First-principles data

We ran r2SCAN on CsK3Na4Se4 [No. 215] (remark: doubtful: the cell and its end members may not have kept one structure) and found that its E_mix (ref. KNaSe and CsNaSe, both F-43m) is 8.081 meV/atom.
We ran r2SCAN on Cs3KNa4Se4 [P-43m] (remark: doubtful: the cell and its end members may not have kept one structure) and found that its E_mix (ref. KNaSe and CsNaSe, both F-43m) is 6.283 meV/atom.